Simulation summary

With DFT (r2SCAN), we obtain for the (0001) surface of Au2InGa2 (space group P63/mmc) (6.4 Å film) an average distance from each atom to its closest neighbor of 2.606 Å, a distance between the top and bottom atomic planes of the slab of 4.319 Å and a min. internuclear distance of 2.541 Å.
With DFT (PBE), we obtain for the Ga2GeSiO7(010) surface (space group Cm) (film 12.2 angstroms in thickness) an average distance from each atom to its closest neighbor of 1.742 Å, a distance between the top and bottom atomic planes of the slab of 11.24 Å and a min. internuclear distance of 1.608 Å.
With DFT (PBE), we obtain for a (0001)-oriented slab of Ru (about 11 Å thick, with molybdenum in place of the outermost ruthenium) an average distance from each atom to its closest neighbor of 2.665 Å, a thickness d from the bottommost to the topmost atom of 8.649 Å and a nearest-neighbor distance between a substituted site and the rest of the film of 2.660 Å.
Calculations on the delafossite AuAlO2(11-20) surface (space group R-3m) (film 8.7 angstroms in thickness) with DFT (PBEsol) yield an average distance from each atom to its closest neighbor of 1.901 Å, a distance between the top and bottom atomic planes of the slab of 7.355 Å and a min. internuclear distance of 1.780 Å.
With DFT (PBE), we obtain for a (110)-oriented slab of TlAs (about 9 Å thick, with phosphorus in place of the outermost arsenic) an average distance from each atom to its closest neighbor of 2.660 Å, a thickness d from the bottommost to the topmost atom of 7.021 Å and a nearest-neighbor distance between a substituted site and the rest of the film of 2.637 Å.
With DFT (PBEsol), we obtain for the CoNi2Al3(10-10) surface (space group P-3m1) (film 14.0 angstroms in thickness) an average distance from each atom to its closest neighbor of 2.412 Å, a distance between the top and bottom atomic planes of the slab of 12.70 Å and a min. internuclear distance of 2.306 Å.
With r²SCAN+D3(BJ), we obtain for a 2D sheet of WMoS3Se (space group Cm) (1-layer) an average distance from each atom to its closest neighbor of 2.420 Å, a thickness d from the bottommost to the topmost atom of 3.268 Å, a length of lattice vector a of 3.207 Å and a b-axis lattice constant of 5.546 Å.
With DFT (r2SCAN), we obtain for the (110) surface of Sr2SeS (space group P4/mmm) (12.4 Å film) an average distance from each atom to its closest neighbor of 3.029 Å, a distance between the top and bottom atomic planes of the slab of 9.455 Å and a min. internuclear distance of 2.960 Å.